Simulation summary

PET-OMat-S (machine-learned potential) gives GePb₄Se₂Te₃ [R3m, #160] a C11 of 55.85 GPa, a C12 of 32.15 GPa, a C13 of 23.05 GPa, a C33 of 34.13 GPa and a C44 of -74.19 GPa. PET-OMat-S (machine-learned potential) predicts that Ti2TaCu [P4/mmm] (remark: doubtful: the cell is unstable against strain in DFT) has a C11 of 128.0 GPa, a C12 of 154.5 GPa, a C13 of 117.0 GPa, a C33 of 130.5 GPa and a C44 of 69.32 GPa. GGA-PBEsol predicts that AsGeO₆V [P312, #149] (remark: doubtful: the cell is unstable against strain in DFT) has a C11 of 162.8 GPa, a C12 of 217.1 GPa, a C13 of 32.17 GPa, a C33 of 82.24 GPa and a C44 of 32.07 GPa. GGA-PBEsol gives RbCuSe [I4/mmm] (remark: doubtful: the cell is unstable against strain in DFT) a C11 of 16.33 GPa, a C12 of 12.99 GPa, a C13 of 3.01 GPa, a C33 of 41.74 GPa and a C44 of -5.64 GPa. PET-OMAD-S (machine-learned potential) predicts that B₂C₂Mg [I4/mcm, #140] (remark: doubtful: the cell is unstable against strain in DFT) has a C11 of 370.3 GPa, a C12 of 451.7 GPa, a C13 of -31.02 GPa, a C33 of 214.2 GPa and a C44 of 7.12 GPa. HSE06 gives AuCuMgSn [F-43m, #216] (remark: doubtful: the cell is unstable against strain in DFT) a C11 of 69.36 GPa, a C12 of 89.32 GPa and a C44 of 14.05 GPa. MACE-MPA-0 (machine-learned potential) gives Au₂CuY [I4/mmm, #139] a C11 of 96.73 GPa, a C12 of 88.75 GPa, a C13 of 77.79 GPa, a C33 of 74.77 GPa and a C44 of -8.35 GPa. PET-MAD-S 1.6 (machine-learned potential) gives ordered Li₀.₂₅Na₀.₇₅I [I-42m, #121] a C11 of 12.85 GPa, a C12 of 12.38 GPa, a C13 of 12.52 GPa, a C33 of 12.46 GPa, a C44 of 1.45 GPa and a highest Γ-point phonon frequency of the simulation cell of 274.1 cm^-1. GGA-PBEsol predicts that AsCa₄P₂Rb [P4/mmm, #123] (remark: doubtful: the cell is unstable against strain in DFT) has a C11 of 56.66 GPa, a C12 of 12.09 GPa, a C13 of 3.34 GPa, a C33 of 23.83 GPa and a C44 of -5.61 GPa. GGA-PBEsol gives Pb2GeTe2F2 [P-4m2] (remark: doubtful: the cell is unstable against strain in DFT) a C11 of 68.01 GPa, a C12 of 38.01 GPa, a C13 of 39.99 GPa, a C33 of 64.00 GPa and a C44 of -41.70 GPa. GGA-PBEsol predicts that Rb5KSOTe [P4mm] has a C11 of 22.15 GPa, a C12 of 4.45 GPa, a C13 of 10.55 GPa, a C33 of 26.46 GPa and a C44 of -2.20 GPa. PET-OMAD-S (machine-learned potential) gives Rh2PtAl3 [P4/mmm] (remark: doubtful: the cell is unstable against strain in DFT) a C11 of 201.2 GPa, a C12 of 204.7 GPa, a C13 of 156.2 GPa, a C33 of 283.8 GPa and a C44 of 103.6 GPa.